Simulation summary

Crystal, Space group, Case, Method, Remark, Result
CaY2Al9, R-3m, "neutral Y on the Ca site (YCa), 48-atom host supercell, chemical potentials taken from the elemental phases", DFT-HSE06, doubtful: it includes the strain energy of another functional's geometry, energy of formation -0.54 eV
Hf3Zr4TaN8, P3m1, -, TPSS, -, DOS within ~0.4 eV of EF 0.277 states/eV per atom
Nb2O3 (001), C2/c, 9.2 Å thick layer, DFT-PBEsol, -, surface energy per unit area 1.98 J/m²
In2PSb (10-10), P-3m1, 6.9 Å thick layer, PBEsol+D3(BJ), doubtful, DOS within ~0.2 eV of EF 0.326 states/eV per atom
Y2C3N6, R-3c, "Ti-for-Y substitution (TiY), 1 in every 8 substituted", DFT-r2SCAN, "doubtful: the run may have ended in a false, metastable or unconverged electronic or spin state", maximum atom-resolved spin moment 0.775 Bohr magnetons
CrRu2Co, P4/mmm, -, r2SCAN+rVV10, doubtful, DOS within ~0.4 eV of EF 0.974 states/eV per atom; spin polarisation in the vicinity of the Fermi level -18.96 %; maximum atom-resolved spin moment 2.584 Bohr magnetons
Fe2CoPt9, P4/mmm, -, PBEsol+DMFT, not the ground state, largest paramagnetic-state d-shell local moment at long times 2.940 Bohr magnetons; largest instantaneous d-shell moment m_inst 3.079 Bohr magnetons
PtPd12In3, P4/mmm, -, DFT-r2SCAN, -, DOS within ~0.4 eV of EF 0.890 states/eV per atom
NiCuAl3 (11-20), R3m, 8.3 Å thick layer, DFT-r2SCAN, -, DOS within ~0.2 eV of EF 0.459 states/eV per atom
ZrNb2N (101), P4/nmm, 9.4 Å thick layer, DFT-PBEsol, -, workfunction 3.82 eV
InGaSe2, C2/m, "2D sheet, number of layers: 1", MACE-MPA-0+D3(BJ) (machine-learned potential), -, ΔEf -0.48 eV per atom
BaSrZnWO6, F-43m, "neutral vacant Ba site (VBa), 40-atom host supercell, chemical potentials taken from the elemental phases", DFT-PBEsol, -, energy of formation 9.05 eV
MgPb3S2Se2, R-3m, -, DFT-HSE06, -, ΔEf -0.77 eV per atom
MnTiF6 (001), Fm-3m, 15.8 Å thick layer, DFT-HSE06, -, EA 4.48 eV
Pt8ZnIn5Ga2, Amm2, -, DFT-r2SCAN, doubtful: the cell and its end members may not have kept one structure, formation energy referenced to the I4/mmm phases of Pt4Zn3Ga and Pt4In3Ga 10.27 meV per atom
Bi3SbSe6 (010), P21/m, 6.1 Å thick layer, DFT-HSE06, "doubtful: the cells may differ in a second way, such as a distortion that only some of them made, so their differences needn't come from the stated change", "theoretical direct gap Eg,dir 1.643 eV"